Ru on Ti's site in rutile TiO2 (space group P42/mnm) (net spin 1 μB at charge -1 and 0 μB at charge -2) was studied in HSE (remark: depends on the cell's size), where its mass-weighted displacement ΔQ between the charge states (-1/-2) equals 1.47 amu^½ Å and its largest displacement of an atom between the charge states (-1/-2) equals 0.06 Å. Within rev-vdW-DF2, an ordered monolayer of the carboxylic acid C12H24O2 (R-COOH → RCOO* + H*, R = undecyl, H* on a surface anion) on clean GaN(10-10) surface (remark: not checked against measurements; a small difference, which magnifies errors) is found to have a reaction energy per added molecule (on going from 2.43 to 3.04 per nm², negative if favourable) of -4.4 eV and a reaction energy per added molecule (on going from 3.04 to 4.06 per nm², negative if favourable) of -2.9 eV. Within LAK on r2SCAN geometries, an In atom (bonded to 5 O; 3.48 Å from the defect) at an O vacancy holding two H (charge 0; as two H on metals; the missing O was bonded to 2 In and 1 Zn; nearest metals Zn at 1.9 Å, In at 2.2 Å, In at 2.4 Å, Zn at 3.2 Å and In at 3.4 Å) in amorphous In-Zn mixed oxide with a molar In-to-Zn ratio of 5:1 (remark: such values missed their lab check, which had only other elements; a learned potential made the glass; the structure isn't a minimum in HSE06) is found to have a quadrupole coupling C_Q of ¹¹⁵In of 304 MHz. Within optB88-vdW//rev-vdW-DF2, HCHO* dissociation into HCO* + H* on the Ru(0001) surface at an acac coverage of 2.5 nm⁻² (1.59 nm² cell, acac: acetylacetonate) (remark: the same calculation in rev-vdW-DF2 missed its lab check on clean surfaces' barriers; the clean surface's cell may differ in width) is found to have an energy of the transition state less that on the clean surface, both relative to the gas of 0.36 eV.